DD-r²SCANH predicts that CsKLi2O2 in Cm has a calculated min. direct gap of 4.866 eV.